Computed values

GGA-PBEsol gives Si substituting for Al at the Σ3 (112)[1-10] symmetric tilt grain boundary in L12 Al3Sc (0.61 solute atoms per nm²) (remark: not checked against measurements) a ΔE$_{seg}$, most stable site, referenced to the like site in bulk Al$_{3}$Sc (negative for binding) of -0.58 eV.